First-principles data

AgBaSbSe3 (P2_1/m, no. 11) by PBEsol -> calculated bandgap 0.67 eV
indium antimony telluride (In3SbTe2) (P-3m1, no. 164), point defect Se(Te), substitution level 1/8 by r2SCAN -> near-Fermi-level density of states (DOS, window half-width ≈ 0.4 eV) 0.314 states/eV per atom
tellurium(VI) oxide (TeO3), point defect N(O) in a sheet, substitution level 1/24 by PBEsol -> net magnetic moment of the simulation cell (spin only) 1 μ_B, max. atomic spin moment ms 0.769 μ_B
GeSi5W3 (Fmm2, no. 42), neutral point defect Ge(W) (next to 3 Ge and 7 Si), 27-atom simulation cell by vdW-DF2 -> near-Fermi-level density of states (DOS, window half-width ≈ 0.4 eV) 0.230 states/eV per atom
ZrV2B2 (I4/mmm), Ta substituting for V, 1 in 10 by r2SCAN+SOC -> near-Fermi-level density of states (DOS, window half-width ≈ 0.4 eV) 0.486 states/eV per atom
CaAs2 (P21/m), (010) surface, 7.5 Å film by HLE17 -> WF 4.79 eV
Zn5SeTe4 (Cm) by PET-MAD-S 1.6 (machine-learned potential) -> Voigt–Reuss–Hill shear modulus 25.43 GPa, E_VRH 65.01 GPa, Poisson's ratio (Voigt–Reuss–Hill average) 0.278, longitudinal wave velocity of the polycrystalline aggregate 3.853 km s⁻¹, transverse elastic wave velocity in the polycrystal 2.135 km s⁻¹, Debye temperature from elastic constants 235.2 K
Al2Ga2Pd3Sr2Zn (I2_12_12_1, no. 24) by LDA (remark: doubtful: it includes the strain energy of another functional's geometry) -> mixing enthalpy with respect to P-4m2 Sr2Pd3ZnGa4 and P-4m2 Sr2Pd3ZnAl4 -0.257 meV/atom
Al5Ni (P4/mmm, no. 123), (110)-oriented surface, film 3.9 angstroms in thickness by PBEsol -> γ_surf 1.36 J/m²
Pt5Se9Te (P3m1, no. 156), neutral point defect Se(Pt) (site 3 of 5), 60-atom supercell, elemental reference states by rev-vdW-DF2 (remark: doubtful: it includes the strain energy of another functional's geometry) -> formation energy 1.48 eV
Ga2In6Sr (P4/mmm, no. 123), neutral point defect H(i), 36-atom simulation cell by HSE06 -> near-Fermi-level density of states (DOS, window half-width ≈ 0.4 eV) 0.364 states/eV per atom
NbPt3Ti2 (Imma, no. 74) by PET-OMat-S (machine-learned potential) (remark: without LO-TO splitting) -> highest phonon wavenumber at q = 0 (without LO–TO splitting) 274 1/cm